Computed values

When V15Rh (Pm-3m, No. 221) is calculated with DFT (r2SCAN), the nearest-neighbour V–V distance is 2.56 Å and the distance between the nearest vanadium and rhodium atoms is 2.60 Å.
When Eu3AsSe2 (Immm, No. 71) is calculated with r2SCAN+rVV10, the distance between the nearest europium and arsenic atoms is 2.99 Å and the distance between the nearest europium and selenium atoms is 3.03 Å.
We ran DFT (r2SCAN) on Pd3Cu2Sn (Cmmm, No. 65) and found that its distance between the nearest palladium and copper atoms is 2.64 Å and its distance between the nearest palladium and tin atoms is 2.65 Å.
When Na8Ti5O14 (P-1, No. 2) is calculated with DFT (r2SCAN), the distance between the nearest titanium and oxygen atoms is 1.73 Å and the distance between the nearest sodium and oxygen atoms is 2.25 Å.
When Cs3KPb4 (Cmcm, No. 63) is calculated with DFT (r2SCAN), the nearest-neighbour Pb–Pb distance is 3.07 Å, the distance between the nearest potassium and lead atoms is 3.54 Å and the distance between the nearest cesium and lead atoms is 3.87 Å.
We ran r2SCAN+rVV10 on C7H7Cl2CuN7 (P-1, No. 2) and found that its distance between the nearest carbon and hydrogen atoms is 1.08 Å, its nearest-neighbour N–N distance is 1.13 Å, its distance between the nearest carbon and nitrogen atoms is 1.34 Å, its distance between the nearest copper and nitrogen atoms is 1.95 Å and its distance between the nearest copper and chlorine atoms is 2.20 Å.
We ran r2SCAN+U on CaLa3Mn4O10 (Pc) and found that its distance between the nearest manganese and oxygen atoms is 1.94 Å, its distance between the nearest calcium and oxygen atoms is 2.32 Å and its distance between the nearest lanthanum and oxygen atoms is 2.33 Å.
We ran DFT (r2SCAN) on Nb3SnC2 (P63/mmc, No. 194) and found that its distance between the nearest niobium and carbon atoms is 2.18 Å and its distance between the nearest niobium and tin atoms is 3.00 Å.
We ran DFT (r2SCAN) on Ba3H5Cl (Cmcm, No. 63) and found that its distance between the nearest barium and hydrogen atoms is 2.58 Å, its nearest-neighbour H–H distance is 2.82 Å and its distance between the nearest barium and chlorine atoms is 3.29 Å.
We ran DFT (r2SCAN) on NiRu4Ir4 (I4/mmm, No. 139) and found that its nearest-neighbour Ru–Ru distance is 2.59 Å, its nearest-neighbour Ir–Ir distance is 2.66 Å and its distance between the nearest nickel and iridium atoms is 2.68 Å.
When KYHgS3 (Cmcm, No. 63) is calculated with r2SCAN+rVV10, the distance between the nearest mercury and sulfur atoms is 2.45 Å, the distance between the nearest yttrium and sulfur atoms is 2.78 Å and the distance between the nearest potassium and sulfur atoms is 3.17 Å.
We ran r2SCAN+rVV10 on Na3Ce2AgSe6 (C2/m, No. 12) and found that its distance between the nearest cerium and selenium atoms is 2.85 Å, its distance between the nearest silver and selenium atoms is 2.93 Å and its distance between the nearest sodium and selenium atoms is 2.95 Å.
When Ta5W4 (I4/mmm, No. 139) is calculated with DFT (r2SCAN), the nearest-neighbour W–W distance is 2.75 Å and the nearest-neighbour Ta–Ta distance is 2.80 Å.
We ran r2SCAN+rVV10 on Y4AsTe2Se (P2/m, No. 10) and found that its distance between the nearest yttrium and arsenic atoms is 2.81 Å, its distance between the nearest yttrium and selenium atoms is 2.87 Å and its distance between the nearest yttrium and tellurium atoms is 3.10 Å.
When Rb2AcReN4 (Pmn21, No. 31) is calculated with DFT (r2SCAN), the distance between the nearest rhenium and nitrogen atoms is 1.80 Å, the distance between the nearest actinium and nitrogen atoms is 2.38 Å and the distance between the nearest rubidium and nitrogen atoms is 2.67 Å.
We ran r2SCAN+rVV10 on RbSrSb (Pnma, No. 62) and found that its distance between the nearest strontium and antimony atoms is 3.32 Å and its distance between the nearest rubidium and antimony atoms is 3.73 Å.